Computed values

Task: estimate the DFT-r2SCAN result for a (110)-oriented AgMgP surface (space group F-43m, No. 216) (6.4 Å thick).
Answer: electron affinity 4.07 eV

Q: What does MACE-MPA-0+D3(BJ) (machine-learned potential) give for AlGaSeS (space group P-3m1, No. 164)?
A: The elastic constant C44 is 12.24 GPa and the Poisson's ratio (Hill average) is 0.260.

Q: What does vdW-DF3-opt1 give for Ga3In2AsSb4 (space group Imm2, No. 44) (remark: doubtful: it includes the strain energy of another functional's geometry)?
A: The formation energy is -0.12 eV/atom.

Task: estimate the DFT-HSE06 result for Pt7V (space group I4/mmm, No. 139).
Answer: density of states within about 0.2 eV of the Fermi level 0.487 states/eV per atom, spin polarisation near the Fermi level 13.00 % and largest spin moment on one atom 1.711 μB

Task: estimate the HSE12s result for a (11-20) film of LaFe2Si (about 8 Å thick (on the ordered crystal's own axes), with Ni for the outermost Fe).
Answer: calculated band gap 0.00 eV

Task: estimate the DFT-HSE06 result for a (001)-oriented Bi2Ni3Te2 surface (space group C2/m, No. 12) (11.5 Å thick).
Answer: density of states within about 0.2 eV of the Fermi level 0.484 states/eV per atom

Q: What does r2SCAN+SOC give for AlCu3Ti4 (space group P4mm, No. 99)?
A: The density of states within about 0.4 eV of the Fermi level is 0.507 states/eV per atom.

Q: What does DFT-HSE06 give for neutral Al on the Ga site (next to 1 Al, 8 Ga and 3 Y) in AlGa4Y (space group Pmma, No. 51) (48-atom simulation cell, with respect to the elemental phases) (remark: doubtful: it includes the strain energy of another functional's geometry)?
A: The formation energy is 0.08 eV.

Q: What does DFT-r2SCAN give for AlFe3Y2 (space group R-3m, No. 166)?
A: The density of states within about 0.4 eV of the Fermi level is 0.934 states/eV per atom, the spin polarisation near the Fermi level is -40.40 % and the largest spin moment on one atom is 2.179 μB.

Q: What does SG4 give for SnZnAu2Sr (space group I-4m2, No. 119) (remark: doubtful: it includes the strain energy of another functional's geometry)?
A: The formation energy is -0.50 eV/atom.

Task: estimate the DFT-HSE06 result for a Bi atom occupying a Ga lattice site in wurtzite GaAs (space group P63mc, No. 186) (sublattice concentration 1/18).
Answer: calculated widest gap near the Fermi level 0.375 eV and calculated gap between filled and empty levels 0.375 eV
As measured, undoped GaAs (phase not stated) has a band gap of 1.43 eV (E0 gap).

Q: What does DFT-PBEsol give for a Lu atom occupying a Sn lattice site in cubic SnBaO3 (sublattice concentration 1/8) (remark: doubtful)?
A: The net spin moment of the cell is 0.263 μB and the largest spin moment on one atom is 0.022 μB.

Task: estimate the r2SCAN+rVV10 result for a Sc atom occupying a Cr lattice site in NbCrBa2O6 (space group Fm-3m, No. 225) (sublattice concentration 1/4) (remark: not the ground state).
Answer: net spin moment of the cell 9 μB and largest spin moment on one atom 2.534 μB

Q: What does r2SCAN+rVV10 give for PtSnS2Te2 (space group P3m1, No. 156) (remark: doubtful: it includes the strain energy of another functional's geometry)?
A: The formation energy is -0.47 eV/atom.

Q: What does DFT-r2SCAN give for a (001)-oriented Nb5Ta6 surface (space group C2/m, No. 12) (18.5 Å thick)?
A: The density of states within about 0.2 eV of the Fermi level is 1.291 states/eV per atom.

Q: What does DFT (LDA) give for a neutral vacancy on the Hf sublattice (next to 6 N) in Hf4BN3 (space group Pm-3m, No. 221) (32-atom simulation cell, with respect to the elemental phases) (remark: doubtful: it includes the strain energy of another functional's geometry)?
A: The formation energy is 3.69 eV.

Q: What does SevenNet-l3i5 (machine-learned potential) give for Cd substituting for Ga in SrPtGa (space group P63/mmc) (1 in 8)?
A: The substitution energy is 0.76 eV.

Task: estimate the BEEF-vdW result for a neutral Ca vacancy in Ca3YAu4 (space group Im-3m) (32-atom cell, from the pure elements) (remark: doubtful: it includes the strain energy of another functional's geometry).
Answer: formation energy 1.74 eV

Task: estimate the DFT-PBEsol result for an Ir atom occupying a Pt lattice site (site 1 of 3) in Pt5Co3Fe2 (space group P4/mmm, No. 123) (dopant: Ir, 5%).
Answer: density of states within about 0.4 eV of the Fermi level 1.088 states/eV per atom, spin polarisation near the Fermi level -42.72 %, net spin moment of the cell 52.9 μB and largest spin moment on one atom 2.902 μB

Task: estimate the DFT-HSE06 result for TiNa2TeO6 (space group R3, No. 146).
Answer: volume 12.4 Å³/atom

Q: What does r2SCAN+D4 give for Ga3BN2P2 (space group P3m1, No. 156)?
A: The density of states within about 0.4 eV of the Fermi level is 0.046 states/eV per atom.

Q: What does DFT-PBEsol give for a (110)-oriented OsK2Br6 surface (space group C2/m, No. 12) (17.6 Å thick)?
A: The density of states within about 0.2 eV of the Fermi level is 0.579 states/eV per atom, the spin polarisation near the Fermi level is -99.00 % and the largest spin moment on one atom is 1.270 μB.

Q: What does TASK give for a neutral Zr vacancy in ZrTi3C3N (space group R3m) (32-atom cell)?
A: The density of states within about 0.4 eV of the Fermi level is 0.170 states/eV per atom.

Task: estimate the DFT (LDA) result for the (110) surface of Mg4ZrAg5 (space group P4/mmm) (6.8 Å film) (remark: doubtful).
Answer: density of states within about 0.2 eV of the Fermi level 0.508 states/eV per atom